1. hexagonal Ca2Cd2AlAs (space group P-6): PET-OMat-S (machine-learned potential) lowest zone-center optical phonon frequency (negative if imaginary) 63.68 cm^-1
2. B11 ZrAg (space group P4/nmm), -1.5% (100) biaxial strain: DFT-r2SCAN lowest zone-center optical phonon frequency (negative if imaginary) 124.8 cm^-1
3. monoclinic Pb2TeS5 (space group C2/c): MACE-MPA-0 (machine-learned potential) lowest zone-center optical phonon frequency (negative if imaginary) -246.8 cm^-1
4. trigonal tellurium (space group P3_121): DFT-PBE lowest zone-center optical phonon frequency (negative if imaginary) 80.80 cm^-1
5. trigonal Ti2HfCN2 (space group P3m1): MACE-MPA-0 (machine-learned potential) lowest zone-center optical phonon frequency (negative if imaginary) 122.5 cm^-1
6. tetragonal Pd4SiGe3 (space group I4mm): MACE-MPA-0 (machine-learned potential) lowest zone-center optical phonon frequency (negative if imaginary) 32.35 cm^-1
7. tetragonal NiSi3P4 (space group I-42m): DFT-PBE lowest zone-center optical phonon frequency (negative if imaginary) 135.5 cm^-1
8. tetragonal CoNiSi4 (space group P4/mmm): PET-MAD-S 1.6 (machine-learned potential) lowest zone-center optical phonon frequency (negative if imaginary) 195.5 cm^-1
9. cubic copper(I) oxide (space group Pn-3m): DFT-PBE lowest zone-center optical phonon frequency (negative if imaginary) 62.59 cm^-1
10. hexagonal WMoTe4 (space group P-6m2), P = 3 GPa: rev-vdW-DF2 lowest zone-center optical phonon frequency (negative if imaginary) 32.89 cm^-1
11. 3R-molybdenum ditelluride: optB88-vdW lowest zone-center optical phonon frequency (negative if imaginary) 113.7 cm^-1
12. tetragonal Ti2CN (space group P4/mmm), P = 4 GPa: GFN1-xTB (tight binding) lowest zone-center optical phonon frequency (negative if imaginary) 230.7 cm^-1
13. monoclinic RuPdNi2Ge4 (space group Pm): MACE-MPA-0 (machine-learned potential) lowest zone-center optical phonon frequency (negative if imaginary) 87.34 cm^-1
14. orthorhombic CuGaAl (space group Fmmm): PET-MAD-S 1.6 (machine-learned potential) lowest zone-center optical phonon frequency (negative if imaginary) 78.10 cm^-1
15. α-bismuth triborate, +0.75% (100) biaxial strain: PET-MAD-S 1.6 (machine-learned potential) (remark: doubtful: it relaxed to a cell whose proportions differ from the given one's by over 8%) lowest zone-center optical phonon frequency (negative if imaginary) 132.7 cm^-1
16. orthorhombic W2CrO9 (space group Cmmm): PET-OMat-S (machine-learned potential) lowest zone-center optical phonon frequency (negative if imaginary) -419.2 cm^-1